Computed values

Nb₂Te₂Se [C2/m]
functional: r²SCAN+rVV10
atomic volume: 23.0 Å^3/atom